GGA-PBE run on GaAl2As3 (gallium aluminum arsenide) (space group P3m1, #156), ε_biax = +2% in the (11-20) plane finished: calculated Eg (direct) = 0.805 eV
GGA-PBE run on TaYBr2Cl6 (space group P1, #1), uniaxial [001] strain of +0.5% finished: calculated Eg (direct) = 1.666 eV